With r2SCAN, we obtain for BaZrP2 (Pmmn) a theoretical density of 4.27 g cm⁻³, a formation energy with respect to competing phases of 36 meV/atom, an E_coh of 4.98 eV per atom and a DOS at EF of 0.03 per eV per atom.
Calculations on CuS2Sc (P3m1, #156) with r2SCAN yield a theoretical density of 3.96 g cm⁻³, a formation energy with respect to competing phases of -30 meV/atom and an E_coh of 4.95 eV per atom.
With r2SCAN, we obtain for GeKNa3Nb2O12Te (R3, #146) an atomic volume of 11.5 Å³/atom.
Calculations on F4InO2Sb (C2/m, #12) with r2SCAN+rVV10 yield a net magnetic moment μ of 0.00 Bohr magnetons per atom.
With r2SCAN+rVV10, with faces that a learned potential relaxed and DFT didn't, we obtain for AuCo2Se4 (Fd-3m, #227) a nanoparticle formation energy ΔEf at a size of 5 nm, using slab models relaxed only with a machine-learned interatomic potential of -0.140 eV per atom.
Calculations on In9La11Rh4 (Cmmm, #65) with r2SCAN yield a net magnetic moment μ of 0.00 Bohr magnetons per atom.
With r2SCAN, we obtain for AsO4Pd (P2/m, #10) a maximum local magnetic moment of 0.49 Bohr magnetons, a saturation magnetic polarisation Js of 0.00 T and an energy advantage of parallel spin alignment over the best alternative arrangement of -62 meV per magnetic atom.
Calculations on Ag2Nb2O7 (R3m, #160) with r2SCAN yield a formation enthalpy of -1.82 eV per atom.
With r2SCAN+rVV10, we obtain for Cu3Sn4I (R-3m) a formation enthalpy of 0.03 eV per atom.
Calculations on Ge4Nb5 (P1, #1) (compare: mixture) with BEEF-vdW yield a BEEF-vdW formation energy of -0.328 eV per atom, a σ(ΔEf) over the BEEF-vdW ensemble of 0.131 eV per atom, a spread in the energy relative to the mixture of competing phases of 28 meV/atom and a fraction of the ensemble in which it is lower in energy than the mixture of competing phases of 0.00 %.
Calculations on Cu2Li2SeSiTe3 (Pnma, #62) with r2SCAN yield an atomic volume of 23.5 Å³/atom.
Calculations on Cu3Sb4Th3 (I-43d, #220) with r2SCAN yield a calculated energy gap of 0.00 eV.
With r2SCAN, we obtain for C4In3Zr6 (P63/mmc, #194) (ISPIN = 1) a formation enthalpy of -0.84 eV per atom.
Calculations on the (111) surface of Ba4Ag3Si20 (Pm-3n) with r2SCAN yield a surface energy of 0.81 J/m².
Calculations on Nb3Sb (Pm-3n, #223) with r2SCAN yield a formation enthalpy of -0.36 eV per atom.
With HSE06, we obtain for Na2SrO2 (P-3m1) a calculated smallest valence-to-conduction band separation at the same k-point of 4.34 eV.
With r2SCAN+rVV10, we obtain for a (110)-oriented surface of As3Cd2SbSi2 (C2, #5) (against: TiO2) a semilocal IP of 5.01 eV and an E_vac − E_CBM (semilocal DFT) of 4.22 eV.
With HSE06, we obtain for Be6H12Hg (R-3, #148) a calculated smallest valence-to-conduction band separation at the same k-point of 4.62 eV.
With RPBE, we obtain for a (001)-oriented surface of Ba10O11Ru (Immm, #71) (slab: large) an energy of hydrogen adsorption with the revised Perdew–Burke–Ernzerhof (RPBE) functional of -0.15 eV, a DFT-RPBE CO adsorption energy of -0.73 eV and a H adsorption energy minus CO adsorption energy (RPBE) of 0.58 eV.
Calculations on BInNNbO3 (P3, #143) with r2SCAN yield a formation enthalpy of -2.00 eV per atom.
With RPBE, we obtain for a (0001)-oriented surface of Co5Ge (P-62m, #189) an energy of oxygen adsorption with the revised Perdew–Burke–Ernzerhof (RPBE) functional of -0.09 eV.
With r2SCAN+rVV10, we obtain for CaO4Rb2Sn (Pnnm, #58) a theoretical density of 5.22 g cm⁻³, a formation energy with respect to competing phases of 23 meV/atom and an E_coh of 4.48 eV per atom.
Calculations on AgGaMg6Se8 (P-42m, #111) with r2SCAN yield an atomic volume of 25.9 Å³/atom.
With r2SCAN, we obtain for the (010) surface of clinopyroxene ZnSiO3 (C2/c) a ΔE_ads(H2O) at a metal/metalloid cation site of -0.96 eV, a ΔE_ads(NH3) at a metal/metalloid cation site of -1.11 eV and a H2O adsorption energy minus NH3 adsorption energy on a metal/metalloid cation of 0.15 eV.
Calculations on CLiSc (F-43m, #216) with r2SCAN yield a bulk modulus K of 111 GPa.
Calculations on a (010)-oriented surface of Cr7Nb5O24 (Cmm2, #35) with RPBE yield an energy of hydrogen adsorption with the revised Perdew–Burke–Ernzerhof (RPBE) functional of -0.74 eV.
With HSE06, we obtain for Cu2Ti2O5 (P-1) a calculated energy gap of 2.67 eV.
With r2SCAN, we obtain for the (110) surface of AgScSnSe4 (Imma) an ionization potential (IP) of 5.90 eV.
With r2SCAN, we obtain for LiNaO (P4/nmm, #129) an atomic volume of 10.8 Å³/atom.
Calculations on Ir2PtTi2Zn (C2/m, #12) with PBEsol yield a net magnetic moment μ of 0.00 Bohr magnetons per atom.
With BEEF-vdW, on RPBE's structures, we obtain for the (110) surface of NbSn2 (I4/mcm) (slab: large) an E_ads(H) from BEEF-vdW of -0.69 eV.
Calculations on a (0001)-oriented surface of Hf3Mo2Si3 (P63/mcm, #193) with r2SCAN yield a surface energy of 2.22 J/m².